DFT results

Task: estimate the HSE06 result for the boron–gallium complex (BC–GaSi) in 4H-silicon carbide [P63mc, hexagonal] (in its lowest form at each charge) (remark: the pair may not be bound; not checked against measurements).
Answer: min eig(P_ij), elastic dipole tensor, q = -2, E_F − E_VBM = 0 (positive for expansion) 11.0 eV, middle eigenvalue of the elastic dipole tensor, charge state -2, E_F at the valence band maximum (positive for lattice expansion) 11.9 eV and elastic dipole tensor, max. principal value (q = -2, E_F at VBM, > 0 for expansion) 19.6 eV